{"compound": "the gas-phase oxidative addition Ir(acac)(cod) + HCl → IrH(acac)(cod)Cl", "system": "acac: acetylacetonate, cod: 1,5-cyclooctadiene", "method": "ωB97M-V//ωB97X-D3(BJ)", "remark": "this method missed its lab check on transition metals' reaction enthalpies", "enthalpy of reaction at 298 K [kJ/mol]": -61.0, "Gibbs free energy of reaction at 100 °C and 1 bar [kJ/mol]": -4.5, "Gibbs free energy of reaction at 200 °C and 1 bar [kJ/mol]": 10.9, "Gibbs free energy of reaction at 300 °C and 1 bar [kJ/mol]": 26.2, "Gibbs free energy of reaction at 400 °C and 1 bar [kJ/mol]": 41.5}
{"compound": "the gas-phase reaction CrO2Cl2 + NH3 → CrO2Cl(NH2) + HCl", "method": "r2SCAN-D4//PBE0-D3(BJ)", "remark": "not checked against measurements", "reaction enthalpy at 298 K [kJ/mol]": 24.7}
{"compound": "gas-phase reaction GeH3(OtBu) → GeH2 + tBuOH", "method": "ωB97M(2)//PBE0-D3(BJ)", "remark": "not checked against measurements", "reaction enthalpy at 298 K [kJ/mol]": 171.9}
{"compound": "gas-phase reaction GaMe2(O2CH) → GaHMe2 + CO2", "method": "r2SCAN-D4//PBE0-D3(BJ)", "remark": "not checked against measurements", "reaction enthalpy at 298 K [kJ/mol]": 112.8}
{"compound": "gas-phase reaction SiCl2F2 → SiClF2 + Cl", "method": "r2SCAN+rVV10//PBE0-D3(BJ)", "reaction enthalpy at 298 K [kJ/mol]": 471.0}
{"compound": "MoO2I2 + Si2H6 → Mo(SiH3O)2I2 (addition, gas phase)", "method": "PBE0-D3(BJ)//ωB97X-D3(BJ)", "remark": "not checked against measurements", "enthalpy of reaction at 298 K [kJ/mol]": -171.8}
{"compound": "gas-phase reaction CH3CHCHCCH → CH3CCCCH + H2", "method": "r2SCAN-D4//PBE0-D3(BJ)", "remark": "not checked against measurements", "reaction enthalpy at 298 K [kJ/mol]": 159.8}
{"compound": "the gas-phase reaction SiH3(nPr) → SiH2 + C3H8", "method": "ωB97M-V//PBE0-D3(BJ)", "reaction enthalpy at 298 K [kJ/mol]": 217.8, "ΔG (298 K, 1 bar) [kJ/mol]": 174, "ΔG (500 K, 1 bar) [kJ/mol]": 143, "ΔG (700 K, 1 bar) [kJ/mol]": 114}